First-principles data

compound & space group & functional & ΔHf [eV per atom] \\
\hline
monoclinic Al3Y2Si2 & C2/m & PET-MAD-S 1.6 (machine-learned potential) & -0.6 \\
orthorhombic SnSr2O4 & Cmce & DFT-HSE06 & -2.4 \\
orthorhombic Ti2HfN2 & Immm & PET-OMAD-S (machine-learned potential) & -1.7 \\
trigonal InPt2S3 & P-3m1 & DFT-r2SCAN & -0.5 \\